Crystal & Symmetry & System & Functional & Remark & Result & experimental value \\
\hline
BaP$_{10}$ & Cmc2$_{1}$ & - & evGW0 & - & calculated band gap 2.15 eV & - \\
Rb$_{2}$NiAl$_{4}$Si$_{2}$ & I4/mmm & - & r²SCAN+rVV10 & - & average surface energy of the equilibrium crystal shape 0.28 J/m2; surface area fraction of the dominant form on the equilibrium crystal shape 77 %; equilibrium morphology flatness 6.09; elongation of the Wulff polyhedron 1; Wadell sphericity of the Wulff polyhedron 0.56; formation energy of a 5 nm nanoparticle -0.146 eV/atom & - \\
Er$_{2}$Os$_{3}$Ir & P6$_{3}$/mmc & - & r2SCAN & - & heat of formation -0.55 eV/atom & - \\
LiBi$_{3}$O$_{8}$ & P2$_{1}$/c & - & HSE06 & - & calculated band gap 1.07 eV & - \\
Ca$_{2}$Lu$_{2}$O$_{5}$ & R$\bar{3}$m & - & r²SCAN+rVV10 & - & crystal density 7.08 g/cm³; energy above the convex hull of competing phases 118 meV atom⁻¹; atomisation energy per atom 6.61 eV/atom & - \\
Co2Sn13 & P-1 & (010) surface, no spin & r2SCAN & - & WF 4.32 eV & - \\
Sr2MgCdSb2Te & R3m & - & r²SCAN+rVV10 & - & compression modulus 41 GPa & - \\
Ba3PO4N & P21/c & - & r2SCAN & - & elastic shear modulus 31 GPa; Young modulus 81 GPa & - \\
Zn$_{4}$PS$_{2}$I(101) surface & I$\bar{4}$2m & - & r2SCAN & - & E$_{vac}$ − E$_{VBM}$ 5.99 eV & - \\
CsRbLiGaAs$_{2}$ & Pbcm & - & HSE06+D3 & - & net spin moment 0.00 Bohr magnetons per atom & - \\
Zr$_{16}$Co$_{4}$As$_{17}$ & P$\bar{3}$m1 & - & r2SCAN & the magnetic order is undecided & net spin moment 0.00 Bohr magnetons per atom & - \\
CsGd$_{3}$Cu$_{2}$O$_{6}$ & R$\bar{3}$m & - & r²SCAN+U+rVV10 & - & compression modulus 105 GPa & - \\
Al$_{5}$C$_{3}$N & P6$_{3}$mc & - & the study of doping limits (r²SCAN, against HSE06's band edges) & - & n-type doping limit below the CBM 0.45 eV; p-type dopability limit above the valence band edge 1.20 eV; higher of the two doping limits, each measured into the gap from its band edge 1.20 eV & - \\
Ga$_{4}$SeS$_{3}$ & P6$_{3}$/mmc & $\mathrm{V_{S}}$ center & the study of a defect in HSE06 (with r²SCAN+rVV10's lattice and size correction) & - & defect acceptor ionization energy E$_{A}$ − E$_{V}$ calculated with HSE06 1.50 eV; depth of the deepest S vacancy level from the nearest band edge (HSE06) 0.65 eV & - \\
Hf$_{8}$In$_{4}$N$_{5}$ & R$\bar{3}$m & - & r²SCAN, at 300 K with vibrations & - & equilibrium volume at 300 K (r2SCAN + phonons) 16.17 Å^3/atom & - \\
Li$_{2}$SrGeS$_{4}$ & I$\bar{4}$2m & - & an optimally tuned hybrid with spin-orbit coupling & - & calculated band gap 4.05 eV & band gap = 3.75 eV (tetragonal) \\